Computed values

At the DFT (PBEsol) level, FeCoPt4Ni4 (space group #99) shows a density of states within about 0.2 eV of the Fermi energy of 1.206 states/eV per atom, a near-E_F spin polarization of -51.09 % and a largest atomic spin magnetic moment of 2.793 Bohr magnetons. According to MACE-MPA-0 (machine-learned potential), FePt2Zn (space group #123) has a VRH shear modulus G of 78.37 GPa, a VRH Young's modulus of 207.1 GPa, a C11 of 308.7 GPa, a C12 of 104.6 GPa, a C13 of 157.2 GPa and a C33 of 281.2 GPa. According to DFT (PBEsol), Ta9S8 (space group #1) has a formation energy per atom of -0.84 eV/atom. At the DFT (PBEsol) level, elpasolite Cs2NaYbCl6 shows an effective mass of electrons of 1.14 mₑ. At the HSE06+BSE level, gamma-tellurium(IV) oxide (+2% [001] uniaxial strain, lateral dimensions fixed) shows a median of the optical transition energies of 6.206 eV. At the optB88-vdW level, BaSrGe4O6 (space group #38) shows a harmonic mean of the directional hole effective masses of 0.465 mₑ. At the HSE06+D3(BJ) level, C6H16Al2Cl4N2 (space group #2) (at 0.5 gigapascals) shows a mean atomic volume of 10.7 Å3/atom. According to Stillinger-Weber (force field), Cd3Zn3S2Se4 (space group #156) (remark: without LO-TO splitting) has an ω_max(Γ) of 419 cm^-1. At the DFT (PBEsol) level, Pd2GeSi (space group #26) shows a density of states within about 0.2 eV of the Fermi energy of 0.282 states/eV per atom. At the DFT (r2SCAN) level, BaZrSnO5 (space group #15) shows a density of 5.458 g/cm^3, an average nearest-neighbor distance ⟨d_NN⟩ of 2.063 Å, a cell parameter a of 7.324 Å, a b-axis length of 9.885 Å, a cell length c of 7.806 Å and an angle β between the conventional lattice vectors a and c of 113.1 deg. According to DFT (PBEsol), V5MnFe4 (space group #123) ((001) in-plane biaxial strain of +3%, no out-of-plane cell relaxation) has a net spin moment of 0.30 μB per atom. At the hybrid DFT (HSE06) level, TiTaCo6 (space group #225) (remark: doubtful: it includes the strain energy of another functional's geometry) shows a formation energy per atom of 0.20 eV/atom. According to SevenNet-l3i5 (machine-learned potential), Co2PtAl3 (space group P4/mmm) has a formation energy per atom of -0.75 eV/atom. According to r2SCAN-L, carbonyl sulphide (space group #160) has an effective mass of electrons of 1.92 mₑ. At the MACE-MPA-0 (machine-learned potential) level, Ag2MgC2O6 (space group #148) shows a mean atomic volume of 11.7 Å3/atom. At the DFT (r2SCAN) level, Ca4SSe3 (space group #65) shows a formation energy per atom of -2.35 eV/atom. According to hybrid DFT (HSE06), RuNi3Cu4 (space group #35) (strained +2.25% in shear between [010] and [100]) has a calculated VBM–CBM gap of 0.00 eV. According to DFT (PBEsol), C5Ge4Si7 (space group #6) has a mean atomic volume of 14.4 Å3/atom. At the BEEF-vdW level, Cd3Hg2Te5 (space group Imm2) shows a lowest ω_opt(Γ) (< 0 if imaginary) of 15.15 cm^-1. At the SevenNet-l3i5 (machine-learned potential) level, Ce2Co2TiGeH2 (space group #99) shows a C44 of 19.57 GPa, a ν_VRH of 0.366, a polycrystalline P-wave velocity of 3.881 km/s, a v_t (polycrystal) of 1.782 km/s and an elastic Debye temperature θ_D of 242.7 K. According to hybrid DFT (HSE06), rutile vanadium(IV) oxide (space group #136) (uniaxially strained by -1.2% along [110]) has a net spin moment of 0.33 μB per atom. According to HSE12s, ScPd2Ga4 (space group #166) (+2% [11-20] uniaxial strain, lateral dimensions fixed) has a calculated VBM–CBM gap of 0.00 eV. According to DFT (LDA), C8H9NOS (space group #2) (at 1.5 gigapascals) has a calculated smallest direct gap of 3.195 eV. At the rev-vdW-DF2 level, Ti6SiC2F6 (space group P-31m) shows a mean atomic volume of 12.3 Å3/atom. At the DFT (PBEsol) level, Ag2Hg2TiS4 (space group I-42m) shows a formation energy per atom of -0.26 eV/atom. At the rVV10 level, N (space group P42/mnm) (remark: doubtful: two programs disagree under rVV10) shows a mean atomic volume of 19.7 Å3/atom. According to DFT (PBEsol), Cu2HgSiO4 (space group #31) (-2.25% [010] uniaxial strain, lateral dimensions fixed) has a calculated VBM–CBM gap of 0.00 eV. According to DFT (PBEsol), CsLiZnTe2 (space group #119) has an effective mass of electrons of 0.18 mₑ. According to DFT (r2SCAN), InPb2 (space group #139) (remark: without LO-TO splitting) has an ω_max(Γ) of 83 cm^-1. According to vdW-DF-cx, SrMnIn3 (space group #221) (uniaxially strained by +2% along [001]) has a net spin moment of 0.00 μB per atom. At the DFT (r2SCAN) level, Nb4Pd3 (space group #191) shows a C33 of 386.3 GPa, a C44 of 76.13 GPa, a ν_VRH of 0.284, a polycrystalline P-wave velocity of 5.921 km/s, a v_t (polycrystal) of 3.251 km/s and an elastic Debye temperature θ_D of 422.4 K. According to r2SCAN+D3(BJ), C6H4ClNO (space group P21) (-2% biaxial strain in the (100) plane) has a calculated smallest direct gap of 0.834 eV.